Calculated properties

- C2GdKO6 (C2/c): r²SCAN (remark: the magnetic order is undecided) highest magnetic moment on any atom 6.87 μ_B, volume magnetization μ_0M 0.00 T, energy gain of the FM state over the most stable alternative spin configuration 0.0 meV per magnetic atom
- AuBi4Mn (P2_1/c): r²SCAN density 10.82 g cm⁻³, formation energy with respect to competing phases 168 meV/atom, cohesive energy (E_coh) 2.58 eV/atom, DOS(E_F) 0.41 per eV per atom
- Ba12Ga3O4 (Im-3), (100) surface: r2SCAN+rVV10 surface energy per unit area 0.55 J m-2
- Fe8SnSe18 (C2/c): GGA-PBEsol net spin moment 0.00 μ_B/atom
- Ta5Au6C4 (P-3m1): r²SCAN formation energy -0.41 eV/atom
- Ca4In7O16Rh (Pm), (100) surface: r²SCAN (remark: may be polar) surface energy per unit area 1.35 J m-2
- GaHf2N (P6_3/mmc), (10-11) surface: r²SCAN work function φ 3.89 eV
- Al4La4Li10O20SiSr (Cm): PBE0 volume per atom 11.2 Å³ per atom
- CaF6Sr2 (Immm): r2SCAN+rVV10 bulk modulus B_0 82 GPa
- Ca3CdO14Ta4 (R-3m): r²SCAN formation energy -3.12 eV/atom
- ordered Ge0.5Si0.5O2 (C2): r²SCAN bulk modulus B_0 37 GPa
- As2MgZr (P6_3mc), (20-21) surface: r²SCAN surface energy per unit area 0.92 J m-2